{"compound": "tetragonal indium aluminum arsenide In4AlAs5", "space_group": "I-4m2", "system": "in the In4AlP5 lattice", "method": "GW (G0W0 from r2SCAN)", "calculated band gap E_g [eV]": 1.45}
{"compound": "rhombohedral magnesium zinc sulfide Mg4ZnS5", "space_group": "R3m", "method": "DD-RSH-CAM+SOC", "calculated band gap E_g [eV]": 4.86}
{"compound": "rhombohedral C4Si3Zr", "space_group": "R3m", "method": "HSE", "calculated band gap E_g [eV]": 1.71}
{"compound": "rhombohedral As2Ga2In3Sb3", "space_group": "R3m", "method": "HSE", "calculated band gap E_g [eV]": 0.00}
{"compound": "YNiGa2", "space_group": "R-3m", "system": "on the lattice of YNiSi2", "method": "r2SCAN+rVV10", "calculated band gap E_g [eV]": 0.00}
{"compound": "orthorhombic AsF2S2Sb", "space_group": "Pmn21", "method": "DD-r2SCANH", "calculated band gap E_g [eV]": 2.28}
{"compound": "monoclinic AgBS2", "space_group": "C2/c", "system": "(001) biaxial strain, ε_∥ = -3%, ε_⊥ = 0", "method": "MS1", "calculated band gap E_g [eV]": 1.82}
{"compound": "tetragonal gold copper titanium sulfide Au2Cu2TiS4", "space_group": "I-42m", "method": "GW (G0W0 from r2SCAN)", "calculated band gap E_g [eV]": 1.29}
{"compound": "NaCl-type zirconium monophosphide", "method": "DFT-LDA", "calculated band gap E_g [eV]": 0.00}
{"compound": "rhombohedral Bi2In2STe5", "space_group": "R3m", "method": "r2SCAN+rVV10", "calculated band gap E_g [eV]": 0.29}
{"compound": "triclinic C2GeN2S2", "space_group": "P-1", "system": "in the SnC2N2S2 lattice", "method": "HSE", "calculated band gap E_g [eV]": 2.94}
{"compound": "Y3RhIn2Al3", "space_group": "P-62m", "method": "HSE", "calculated band gap E_g [eV]": 0.00}
{"compound": "trigonal yttrium silver telluride YAgTe2", "space_group": "P3m1", "method": "r2SCANh", "calculated band gap E_g [eV]": 1.76}
{"compound": "monoclinic GdOSi", "space_group": "C2/m", "system": "under uniaxial strain of +2% in the [11-20] direction", "method": "HSE", "calculated band gap E_g [eV]": 0.89}
{"compound": "tetragonal scandium gallium nitride Sc4Ga2N", "space_group": "I4/mmm", "system": "in the Y4Ga2N lattice", "method": "HSE", "calculated band gap E_g [eV]": 0.00}
{"compound": "trigonal zinc hafnium nitride ZnHfN2", "space_group": "P3m1", "system": "under 20 GPa", "method": "HSE", "calculated band gap E_g [eV]": 3.43}